{"formula": "reaction Mo((CH3)3CN)* + O* → Mo(CH3C(CH2)(CH3)N)* + OH* on Mo(321)", "xc": "r²SCAN+rVV10//rev-vdW-DF2", "remark": "the same calculation in rev-vdW-DF2 missed its lab check", "ETS − EIS, with the reactants adsorbed separately as the initial state [eV]": 1.72}
{"formula": "Langmuir–Hinshelwood step acac(a) + HCOOH(a) → Hacac(a) + HCOO(a) over Ru(10-11)", "case": "Hacac: acetylacetone (enol), acac: acetylacetonate", "xc": "rev-vdW-DF2", "remark": "this method missed its lab check", "ETS − EIS, with the reactants adsorbed separately as the initial state [eV]": 0.43}
{"formula": "CH2CH + O → C2H2 + OH reaction with all species adsorbed on Ir(211)", "xc": "rev-vdW-DF2", "remark": "this method missed its lab check", "ETS − EIS, with the reactants adsorbed separately as the initial state [eV]": 1.89}
{"formula": "H2* + Cl* → HCl* + H* on Rh(111)", "xc": "r²SCAN+rVV10//rev-vdW-DF2", "remark": "the same calculation in rev-vdW-DF2 missed its lab check; only an estimate, as no saddle converged; the slab's lower magnetic state isn't used", "ETS − EIS, with the reactants adsorbed separately as the initial state [eV]": 1.68}